Simulation summary

We ran r2SCAN on the (11-20) facet of Sc₂BiTe (space group #166) (6.2 Å thin film) and found that its mean nearest-neighbour distance is 2.891 angstrom, its distance between the top and bottom atomic planes of the slab is 4.673 angstrom and its shortest interatomic distance d_min is 2.778 angstrom. We ran r2SCAN on the (110) surface of MoPt3 (space group Pmmm) (6.8 Å film) and found that its mean nearest-neighbour distance is 2.694 angstrom, its distance between the top and bottom atomic planes of the slab is 4.601 angstrom and its shortest interatomic distance d_min is 2.643 angstrom. When the (100) facet of NiSi (space group #59) (4.4 Å thin film) is calculated with r2SCAN, the mean nearest-neighbour distance is 2.299 angstrom, the distance between the top and bottom atomic planes of the slab is 2.811 angstrom and the shortest interatomic distance d_min is 2.276 angstrom. When the (10-10) facet of ScZr₂Zn₆ (space group #191) (12.8 Å thin film) is calculated with r2SCAN, the mean nearest-neighbour distance is 2.627 angstrom, the distance between the top and bottom atomic planes of the slab is 10.95 angstrom and the shortest interatomic distance d_min is 2.450 angstrom. When the (110) facet of Ag₃In₂Sn₂ (space group #12) (9.0 Å thin film) is calculated with r2SCAN, the mean nearest-neighbour distance is 2.847 angstrom, the distance between the top and bottom atomic planes of the slab is 7.229 angstrom and the shortest interatomic distance d_min is 2.819 angstrom. We ran r2SCAN on the (101) surface of CsIF (space group I4/mmm) (8.5 Å film) and found that its mean nearest-neighbour distance is 2.650 angstrom, its distance between the top and bottom atomic planes of the slab is 6.603 angstrom and its shortest interatomic distance d_min is 2.297 angstrom. When the (001) facet of SrCa₂Ir (space group #63) (4.6 Å thin film) is calculated with r2SCAN, the mean nearest-neighbour distance is 2.942 angstrom, the distance between the top and bottom atomic planes of the slab is 3.440 angstrom and the shortest interatomic distance d_min is 2.824 angstrom. We ran PBEsol on a (001)-oriented film of Nb₈Pd (~14 Å thick ({110} of the parent cubic lattice), outermost Nb replaced by Zr) and found that its mean nearest-neighbour distance is 2.786 angstrom, its geometric thickness (center to center of the outermost atoms) is 11.60 angstrom and its substituent–host NN distance in the slab is 2.819 angstrom. We ran HSE06 on the (010) facet of CuCdGaS₃ (space group #8) (7.7 Å thin film) and found that its mean nearest-neighbour distance is 2.286 angstrom, its distance between the top and bottom atomic planes of the slab is 6.316 angstrom and its shortest interatomic distance d_min is 2.194 angstrom. We ran r2SCAN on the (100) facet of Ba₂Bi (space group #139) (5.2 Å thin film) and found that its mean nearest-neighbour distance is 3.520 angstrom, its distance between the top and bottom atomic planes of the slab is 5.118 angstrom and its shortest interatomic distance d_min is 3.473 angstrom. When the (11-20) facet of Nb₄InC₂Bi (space group #187) (8.1 Å thin film) is calculated with r2SCAN, the mean nearest-neighbour distance is 2.346 angstrom, the distance between the top and bottom atomic planes of the slab is 7.790 angstrom and the shortest interatomic distance d_min is 2.072 angstrom. When a (10-10) film of Mg3Y3Zn2Al (about 13 Å thick (on the ordered crystal's own axes), with Dy for the outermost Y) is calculated with PBEsol, the mean nearest-neighbour distance is 2.858 angstrom, the geometric thickness (center to center of the outermost atoms) is 11.82 angstrom and the substituent–host NN distance in the slab is 3.004 angstrom. We ran PBEsol on a (001) film of Ti5MoMn6 (about 12 Å thick ({110} on the underlying cubic axes), with Nb for the outermost Ti) and found that its mean nearest-neighbour distance is 2.518 angstrom, its geometric thickness (center to center of the outermost atoms) is 10.64 angstrom and its substituent–host NN distance in the slab is 2.550 angstrom. We ran r2SCAN on the (110) facet of YSc₂Ni₃ (space group #123) (9.0 Å thin film) and found that its mean nearest-neighbour distance is 2.588 angstrom, its distance between the top and bottom atomic planes of the slab is 7.300 angstrom and its shortest interatomic distance d_min is 2.513 angstrom. We ran r2SCAN on the (010) surface of Mg2FeGa3 (space group Cmcm) (8.5 Å film) and found that its mean nearest-neighbour distance is 2.608 angstrom, its distance between the top and bottom atomic planes of the slab is 7.356 angstrom and its shortest interatomic distance d_min is 2.407 angstrom. We ran PBEsol on a (100)-oriented film of SrInN (about 10 Å thick, orientation given in the ordered crystal's axes, with silver in place of the outermost indium) and found that its mean nearest-neighbour distance is 2.188 angstrom, its geometric thickness (center to center of the outermost atoms) is 7.364 angstrom and its substituent–host NN distance in the slab is 2.053 angstrom. When the (010) facet of Sc₃Ru₂Co (space group #65) (6.6 Å thin film) is calculated with r2SCAN, the mean nearest-neighbour distance is 2.697 angstrom, the distance between the top and bottom atomic planes of the slab is 4.440 angstrom and the shortest interatomic distance d_min is 2.666 angstrom. When the (101) facet of Sc₃Pt₂In (space group #123) (12.6 Å thin film) is calculated with r2SCAN, the mean nearest-neighbour distance is 2.752 angstrom, the distance between the top and bottom atomic planes of the slab is 11.30 angstrom and the shortest interatomic distance d_min is 2.578 angstrom. When the (10-10) facet of Sc₄PtNi₂Au (space group #166) (5.3 Å thin film) is calculated with r2SCAN, the mean nearest-neighbour distance is 2.587 angstrom, the distance between the top and bottom atomic planes of the slab is 4.056 angstrom and the shortest interatomic distance d_min is 2.496 angstrom. When a (001)-oriented film of LaBiO₄ (about 10 Å thick, orientation given in the ordered crystal's axes, with selenium in place of the outermost oxygen) is calculated with PBEsol, the mean nearest-neighbour distance is 2.177 angstrom, the geometric thickness (center to center of the outermost atoms) is 11.18 angstrom and the substituent–host NN distance in the slab is 2.574 angstrom. When the (001) surface of ScIrAl2 (space group Cmcm) (7.0 Å film) is calculated with r2SCAN, the mean nearest-neighbour distance is 2.514 angstrom, the distance between the top and bottom atomic planes of the slab is 6.038 angstrom and the shortest interatomic distance d_min is 2.426 angstrom. We ran r2SCAN on the (010) facet of InTeS (space group #14) (10.4 Å thin film) and found that its mean nearest-neighbour distance is 2.609 angstrom, its distance between the top and bottom atomic planes of the slab is 8.629 angstrom and its shortest interatomic distance d_min is 2.464 angstrom. We ran r2SCAN on the (11-20) facet of Sr₆Rh₂Ag (space group #162) (7.4 Å thin film) and found that its mean nearest-neighbour distance is 2.880 angstrom, its distance between the top and bottom atomic planes of the slab is 6.058 angstrom and its shortest interatomic distance d_min is 2.685 angstrom. When the (100) facet of Ga₂Al₃P₅ (space group #5) (12.9 Å thin film) is calculated with HSE06, the mean nearest-neighbour distance is 2.336 angstrom, the distance between the top and bottom atomic planes of the slab is 12.20 angstrom and the shortest interatomic distance d_min is 2.293 angstrom. We ran r2SCAN on the (100) facet of IrNi (space group #141) (3.6 Å thin film) and found that its mean nearest-neighbour distance is 2.455 angstrom, its distance between the top and bottom atomic planes of the slab is 2.018 angstrom and its shortest interatomic distance d_min is 2.437 angstrom. When the (101) facet of Sc₅Pd₄Zn (space group #123) (9.6 Å thin film) is calculated with r2SCAN, the mean nearest-neighbour distance is 2.753 angstrom, the distance between the top and bottom atomic planes of the slab is 8.993 angstrom and the shortest interatomic distance d_min is 2.669 angstrom. We ran r2SCAN on the (110) facet of Mg₄MnPd₅ (space group #123) (4.3 Å thin film) (remark: not the ground state) and found that its mean nearest-neighbour distance is 2.678 angstrom, its distance between the top and bottom atomic planes of the slab is 2.450 angstrom and its shortest interatomic distance d_min is 2.630 angstrom. When the (010) facet of Ta₄CN (space group #12) (4.6 Å thin film) is calculated with r2SCAN, the mean nearest-neighbour distance is 2.086 angstrom, the distance between the top and bottom atomic planes of the slab is 3.071 angstrom and the shortest interatomic distance d_min is 2.022 angstrom. We ran r2SCAN on the (100) facet of Mg₂Rh₂Al (space group #127) (12.6 Å thin film) and found that its mean nearest-neighbour distance is 2.514 angstrom, its distance between the top and bottom atomic planes of the slab is 11.37 angstrom and its shortest interatomic distance d_min is 2.358 angstrom. When the (0001) facet of IrAl₃ (space group #194) (15.5 Å thin film) is calculated with r2SCAN, the mean nearest-neighbour distance is 2.503 angstrom, the distance between the top and bottom atomic planes of the slab is 14.11 angstrom and the shortest interatomic distance d_min is 2.466 angstrom. We ran r2SCAN on the (010) surface of Na2HgF4 (space group C2/m) (8.5 Å film) and found that its mean nearest-neighbour distance is 2.147 angstrom, its distance between the top and bottom atomic planes of the slab is 7.117 angstrom and its shortest interatomic distance d_min is 2.036 angstrom. We ran r2SCAN on the (11-20) surface of ScAl2 (space group P6/mmm) (11.1 Å film) and found that its mean nearest-neighbour distance is 2.734 angstrom, its distance between the top and bottom atomic planes of the slab is 9.194 angstrom and its shortest interatomic distance d_min is 2.573 angstrom.